Computed values

Crystal; Case; Theory; Remark; Result
amorphous multicomponent oxide with In, Ga and Zn cations in a mole ratio of 2:1:2; "O atom (bonded to 2 In, 1 Ga and 1 Zn; 3.96 Å from the defect) at interstitial H (charge +1; as a hydroxyl; nearest metals Zn at 2.4 Å, Zn at 2.5 Å, In at 2.8 Å, Ga at 3.0 Å and In at 3.1 Å)"; HSE06 on r²SCAN geometries; "such values missed their lab check; a learned potential made the glass"; quadrupole coupling C_Q of ¹⁷O 1.42 MHz
a-InGaZnO₄ model prepared by cooling at 3 K/ps; "O atom (bonded to 1 Ga and 2 Zn; 2.75 Å from the defect) at interstitial H (charge -1; as a hydroxyl; nearest metals Ga at 2.4 Å, In at 2.4 Å, Zn at 2.4 Å, In at 2.7 Å and Ga at 3.4 Å)"; r2SCAN; "such values missed their lab check; a learned potential made the glass; metals trap two of the electrons, and in HSE06 such forms are almost never as stable as charge +1; includes a lasting rearrangement of the glass"; "quadrupole coupling C_Q of ¹⁷O 4.73 MHz; field-gradient asymmetry η 0.78"
amorphous multicomponent oxide with In, Ga and Zn cations in a mole ratio of 2:1:1; "O atom (bonded to 2 In, 1 Ga and 1 Zn; 2.92 Å from the defect) at interstitial H (charge -1; as H on metal; nearest metals Ga at 1.8 Å, In at 2.0 Å, Zn at 2.5 Å, In at 3.1 Å and Ga at 3.2 Å)"; r2SCAN; "such values missed their lab check; a learned potential made the glass; usually not the lowest form at this charge"; "quadrupole coupling C_Q of ¹⁷O 3.17 MHz; field-gradient asymmetry η 0.58"
amorphous multicomponent oxide with In, Ga and Zn cations in a mole ratio of 1:3:6; "O atom (bonded to 1 In, 1 Ga and 1 Zn; 3.34 Å from the defect) at an O vacancy holding one H (charge -1; as H on metal; the missing O was bonded to 2 Ga and 2 Zn; nearest metals Ga at 1.3 Å, Zn at 1.8 Å, Zn at 2.0 Å, Zn at 3.1 Å and Ga at 3.6 Å)"; HSE06 on r²SCAN geometries; "such values missed their lab check; a learned potential made the glass; metals trap two of the electrons, and in HSE06 such forms are almost never as stable as charge +1; includes a lasting rearrangement of the glass"; quadrupole coupling C_Q of ¹⁷O 5.11 MHz
amorphous multicomponent oxide with In, Ga and Zn cations in a mole ratio of 3:1:1; "O atom (bonded to 4 In; 2.92 Å from the defect) at interstitial H (charge +1; as a hydroxyl; nearest metals In at 2.6 Å, In at 2.6 Å, In at 2.8 Å, In at 2.9 Å and In at 3.1 Å)"; HSE06 on r²SCAN geometries; "such values missed their lab check; a learned potential made the glass"; quadrupole coupling C_Q of ¹⁷O 1.04 MHz
amorphous multicomponent oxide with In, Ga and Zn cations in a mole ratio of 3:1:2; "O atom (bonded to 3 In and 1 Zn; 3.61 Å from the defect) at an O vacancy (charge 0; the missing O was bonded to 1 In and 3 Zn; nearest metals In at 1.7 Å, Zn at 2.0 Å, Zn at 2.3 Å, Zn at 2.5 Å and Zn at 3.4 Å)"; r2SCAN; "such values missed their lab check; a learned potential made the glass; it may ionize in a larger cell"; "quadrupole coupling C_Q of ¹⁷O 1.13 MHz; field-gradient asymmetry η 0.75"
a-In-Ga-O (cation ratio In:Ga = 1:1); "O atom (bonded to 3 Ga; to 2 In and 2 Ga without the defect; 1.57 Å from the defect) at an O vacancy (charge +2; the missing O was bonded to 1 In and 2 Ga; nearest metals In at 2.1 Å, Ga at 2.2 Å, Ga at 2.3 Å, Ga at 2.7 Å and Ga at 3.2 Å)"; r2SCAN; "such values missed their lab check; a learned potential made the glass; includes a lasting rearrangement of the glass; the sign means little, as η is near 1"; "quadrupole coupling C_Q of ¹⁷O -4.06 MHz; field-gradient asymmetry η 0.91"
amorphous multicomponent oxide with In, Ga and Zn cations in a mole ratio of 2:2:1; "O atom (bonded to 2 In, 1 Ga and 1 Zn; 2.77 Å from the defect) at interstitial H (charge -1; as H on metal; nearest metals In at 1.9 Å, In at 2.0 Å, In at 2.8 Å, In at 3.1 Å and In at 3.4 Å)"; HSE06 on r²SCAN geometries; "such values missed their lab check; a learned potential made the glass; usually not the lowest form at this charge; the sign means little, as η is near 1"; quadrupole coupling C_Q of ¹⁷O -1.67 MHz
amorphous Ga-Zn oxide (Ga:Zn = 1:2); "O atom (bonded to 2 Ga and 1 Zn; to 2 Ga and 2 Zn without the defect; 2.34 Å from the defect) at an O vacancy holding two H (charge 0; as two H on metals; the missing O was bonded to 1 Ga and 3 Zn; nearest metals Zn at 1.6 Å, Ga at 1.9 Å, Zn at 1.9 Å, Zn at 3.0 Å and Zn at 3.2 Å)"; HSE06 on r²SCAN geometries; "such values missed their lab check; a learned potential made the glass; the sign means little, as η is near 1"; quadrupole coupling C_Q of ¹⁷O 5.37 MHz
a-In-Ga-O (cation ratio In:Ga = 3:1); "O atom (bonded to 1 In and 2 Ga; to 2 In and 2 Ga without the defect; 2.85 Å from the defect) at interstitial H (charge -1; as H on metal; nearest metals Ga at 1.5 Å, In at 2.3 Å, In at 2.5 Å, In at 3.3 Å and Ga at 3.4 Å)"; LAK on r²SCAN geometries; "such values missed their lab check; a learned potential made the glass; usually not the lowest form at this charge; includes a lasting rearrangement of the glass"; quadrupole coupling C_Q of ¹⁷O 4.22 MHz
amorphous multicomponent oxide with In, Ga and Zn cations in a mole ratio of 4:2:3; O atom (bonded to 3 In at 2.03 to 2.10 Å), defect-free, quenched sample 4; r2SCAN; "such values missed their lab check; a learned potential made the glass"; "quadrupole coupling C_Q of ¹⁷O 5.25 MHz; field-gradient asymmetry η 0.28"
amorphous In-Ga-Zn oxide (In:Ga:Zn = 1:1:2); "O atom (bonded to 2 In and 2 Zn; to 2 In and 1 Zn without the defect; 3.27 Å from the defect) at an O vacancy (charge +2; the missing O was bonded to 1 In, 1 Ga and 2 Zn; nearest metals Zn at 2.4 Å, In at 2.4 Å, Zn at 2.6 Å, Ga at 2.8 Å and Ga at 3.6 Å)"; r2SCAN; "such values missed their lab check; a learned potential made the glass; includes a lasting rearrangement of the glass"; "quadrupole coupling C_Q of ¹⁷O 3.68 MHz; field-gradient asymmetry η 0.46"
amorphous In-Zn oxide (In:Zn = 1:5); "O atom (bonded to 4 Zn; 3.78 Å from the defect) at an O vacancy holding two H (charge +2; as one H on metal and a hydroxyl; the missing O was bonded to 3 In; nearest metals In at 2.1 Å, In at 2.2 Å, In at 2.9 Å, Zn at 3.5 Å and In at 3.6 Å)"; LAK on r²SCAN geometries; "such values missed their lab check; a learned potential made the glass"; quadrupole coupling C_Q of ¹⁷O 1.67 MHz
Ga₂O₃ (amorphous); "O atom (bonded to 3 Ga; to 2 Ga without the defect; 3.56 Å from the defect) at interstitial H (charge -1; as a hydroxyl; nearest metals Ga at 2.4 Å, Ga at 2.4 Å, Ga at 2.8 Å, Ga at 3.0 Å and Ga at 3.3 Å)"; LAK on r²SCAN geometries; "such values missed their lab check; a learned potential made the glass; metals trap two of the electrons, and in HSE06 such forms are almost never as stable as charge +1; includes a lasting rearrangement of the glass; the sign means little, as η is near 1"; quadrupole coupling C_Q of ¹⁷O -4.41 MHz
amorphous In-Ga-Zn oxide (In:Ga:Zn = 1:2:1); "O atom (bonded to 1 In and 2 Ga; to 1 In, 2 Ga and 1 Zn without the defect; 3.45 Å from the defect) at interstitial H (charge +1; as a hydroxyl; nearest metals Zn at 2.3 Å, Ga at 2.5 Å, In at 2.7 Å, Zn at 2.8 Å and Ga at 3.0 Å)"; LAK on r²SCAN geometries; "such values missed their lab check; a learned potential made the glass; includes a lasting rearrangement of the glass"; quadrupole coupling C_Q of ¹⁷O 6.11 MHz
amorphous multicomponent oxide with In, Ga and Zn cations in a mole ratio of 10:1:1; "O atom (bonded to 3 In and 1 Ga; 3.52 Å from the defect) at interstitial H (charge -1; as H on metal; nearest metals In at 1.8 Å, In at 2.1 Å, In at 2.8 Å, In at 2.8 Å and In at 2.8 Å)"; r2SCAN; "such values missed their lab check; a learned potential made the glass; usually not the lowest form at this charge"; "quadrupole coupling C_Q of ¹⁷O -2.86 MHz; field-gradient asymmetry η 0.72"
amorphous multicomponent oxide with In, Ga and Zn cations in a mole ratio of 5:1:6; "O atom (bonded to 3 In and 1 Zn; 3.89 Å from the defect) at an O vacancy holding one H (charge -1; as H on metal; the missing O was bonded to 1 In and 3 Zn; nearest metals Zn at 1.6 Å, Zn at 1.8 Å, In at 2.0 Å, Zn at 2.2 Å and Zn at 3.1 Å)"; HSE06 on r²SCAN geometries; "such values missed their lab check; a learned potential made the glass; it may ionize in a larger cell; metals trap two of the electrons, and in HSE06 such forms are almost never as stable as charge +1"; quadrupole coupling C_Q of ¹⁷O -1.76 MHz
amorphous multicomponent oxide with In, Ga and Zn cations in a mole ratio of 5:1:3; "O atom (bonded to 1 In, 1 Ga and 2 Zn; 3.62 Å from the defect) at an O vacancy holding two H (charge 0; as two H on metals; the missing O was bonded to 3 In and 1 Zn; nearest metals In at 2.0 Å, In at 2.5 Å, Zn at 2.5 Å, In at 2.7 Å and In at 2.8 Å)"; r2SCAN; "such values missed their lab check; a learned potential made the glass; includes a lasting rearrangement of the glass"; "quadrupole coupling C_Q of ¹⁷O 2.30 MHz; field-gradient asymmetry η 0.77"
a-In-Zn-O (cation ratio In:Zn = 5:1); O atom (bonded to 4 In at 2.10 to 2.50 Å), defect-free, quenched sample 1; r2SCAN; "such values missed their lab check; a learned potential made the glass"; "quadrupole coupling C_Q of ¹⁷O 2.88 MHz; field-gradient asymmetry η 0.52"
a-In-Zn-O (cation ratio In:Zn = 1:1); O atom (bonded to 1 In and 3 Zn at 1.90 to 2.17 Å), defect-free, quenched sample 1; r2SCAN; "such values missed their lab check; a learned potential made the glass"; "quadrupole coupling C_Q of ¹⁷O -1.73 MHz; field-gradient asymmetry η 0.60"
amorphous multicomponent oxide with In, Ga and Zn cations in a mole ratio of 1:4:1; "O atom (bonded to 1 In, 1 Ga and 2 Zn; 2.65 Å from the defect) at an O vacancy holding one H (charge -1; as H on metal; the missing O was bonded to 1 In and 2 Ga; nearest metals Ga at 1.5 Å, In at 1.6 Å, Ga at 2.3 Å, Ga at 3.3 Å and Zn at 3.6 Å)"; HSE06 on r²SCAN geometries; "such values missed their lab check; a learned potential made the glass; metals trap two of the electrons, and in HSE06 such forms are almost never as stable as charge +1"; quadrupole coupling C_Q of ¹⁷O 2.38 MHz